Calculated properties

CaScO4B (Pnma, no. 62) was studied in DFT-r2SCAN, where its hole effective mass along the a axis equals 2.1 m_0, its hole effective mass along [001] equals 4.0 m_0 and its m*h,b equals 6.2 m_0.
Within DFT-r2SCAN, PuScNa2O6 (R-3, no. 148) is found to have a mh (∥ ab) of 3.2 m_0 and a hole effective mass along [001] of 3.3 m_0.
Within r2SCAN+rVV10, MoRb2S3 (P-1, no. 2) is found to have a hole effective mass at 15° from the a axis of 3.1 m_0, a m*h (19° off [1−1−1]) of 5.2 m_0 and an effective mass of holes at 22° to the ac-plane normal of 8.6 m_0.
Within DFT-r2SCAN, PbYIO6 (P-31c) is found to have a mh (∥ ab) of 0.79 m_0 and a hole effective mass along [001] of 0.60 m_0.
Within r2SCAN+rVV10, Rb2SbCl3F2 (P-1, no. 2) is found to have an effective mass of holes at 6° to the b-axis of 2.7 m_0 and an effective mass of holes at 6° to the bc-plane normal of 4.0 m_0.
Within r2SCAN+rVV10, Cs2LuP2S7 (C2) is found to have a m*h,b of 0.90 m_0, a m*h (25° off [101]) of 1.4 m_0 and a m*h (17° off [10−1]) of 4.7 m_0.
Within r2SCAN+rVV10, CsSb2S4 (P-1, no. 2) is found to have a m*h (18° off [110]) of 0.91 m_0, a m*h (13° off [1−1−1]) of 1.1 m_0 and a m*h (7° off [1−11]) of 2.7 m_0.
Within DFT-r2SCAN, TiAs2O7 (C2/c, no. 15) is found to have a m*h,b of 2.3 m_0, a hole effective mass at 25° from the a axis of 3.5 m_0 and a hole eff. mass (25° from ab-plane normal) of 18 m_0.
SmCeO2Cl2 (P4mm, no. 99) was studied in r2SCAN+U, where its mh (∥ ab) equals 18 m_0.
TlRb3Cs2Br6 (C2/m, no. 12) was studied in r2SCAN+rVV10, where its m*h,b equals 5.3 m_0, its m*h (22° off [10−1]) equals 5.9 m_0 and its m*h (19° off [101]) equals 10 m_0.
Within r2SCAN+rVV10, Ge7F16 (Cc, no. 9) is found to have a m* of holes at 2° from the c-axis of 3.2 m_0 and an effective mass of holes at 2° to the bc-plane normal of 25 m_0.
WCaO4 (I4_1/a, no. 88) was studied in DFT-r2SCAN, where its mh (∥ ab) equals 2.3 m_0 and its hole effective mass along [001] equals 19 m_0.
Within r2SCAN+rVV10, Al2SeSBr2 (Cm, no. 8) is found to have a m*h,b of 0.71 m_0, a m* of holes at 16° from the c-axis of 5.9 m_0 and an effective mass of holes at 16° to the bc-plane normal of 8.3 m_0.
Within DFT-r2SCAN, ScIn2NpO8 (Cmmm) is found to have a hole effective mass along the a axis of 0.38 m_0, a hole effective mass along [001] of 8.3 m_0 and a m*h,b of 19 m_0.
C18H38N4O7 (C2, no. 5) was studied in r2SCAN+rVV10, where its hole effective mass along [001] equals 3.9 m_0 and its m*h,b equals 22 m_0.
Within r2SCAN+rVV10, Y4SeS5 (Immm, no. 71) is found to have a hole effective mass along [001] of 0.33 m_0, a hole effective mass along the a axis of 0.79 m_0 and a m*h,b of 5.5 m_0.